Computed values

Si2ON2 in Cmc21, Ni on Si's site, in the growth that favours it most, with chemical potentials relative to the elements of -0.02 eV for Ni and -1.69 eV for Si by r2SCAN with HSE06 band edges (remark: not checked against measurements) → formation energy with Fermi level at valence band top (charge +1) 4.91 eV, formation energy with Fermi level at valence band top (charge 0) 5.57 eV, formation energy with Fermi level at valence band top (charge -1) 7.12 eV, formation energy with Fermi level at valence band top (charge -2) 10.90 eV, formation energy with Fermi level in mid gap 3.81 eV
splitting of Al(CH₃)₂Br* into Al(CH₃)Br* + CH₃* on the mixed aluminum/scandium-terminated Al₃Sc(111) surface by r2SCAN+rVV10//rev-vdW-DF2 (remark: the same calculation in rev-vdW-DF2 missed its lab check) → activation barrier from the adsorbed reactant 0.39 eV, energy of the transition state relative to the gas-phase reactant -1.15 eV